Computed values

1. Cu$_2$Mo$_2$O$_8$Zn in P2$_1$/c: r2SCAN magnetic moment 0.00 μB per atom
2. MgCN$_2$ (magnesium cyanamide) in R$\bar{3}$m: r2SCAN0 magnetic moment 0.00 μB per atom
3. Bi$_5$Fe$_8$Mn$_4$Ru$_2$Si$_4$ in Cmmm: r2SCAN magnetic moment 1.55 μB per atom
4. Bi$_2$CaO$_6$ in P4$_2$/mnm: r2SCAN magnetic moment 0.00 μB per atom
5. AlCaCu in Pbcm: r2SCAN magnetic moment 0.00 μB per atom
6. Mg3Nb6O11 in P-3m1: HSE06 magnetic moment 0.00 μB per atom
7. Li3CuS2 in P42/mcm: HSE06 magnetic moment 0.00 μB per atom
8. Al$_2$LaN$_3$ in Cmc2$_1$: r2SCANh magnetic moment 0.00 μB per atom